compound; space group; system; method; electron work function [eV]
tetragonal CoPdSi(100) slab; P4/nmm; t_film = 14.0 Å; BEEF-vdW; 4.87